DFT results

compound; theory; reactant Mo-P distance to the leaving group [Å]; Σ(Wiberg-Mayer bond orders) to the leaving ligand; compliance-based force constant of the bond that breaks [N/m]; net charge on the dissociating ligand in the undissociated reactant from Bader analysis [e]; vertical bond dissociation energy, electronic energy only [kJ/mol]
gas-phase reaction Mo(PF3)3 → Mo(PF3)2 + PF3; PBE0-D3(BJ); 2.197; 1.25; 289; -0.18; 284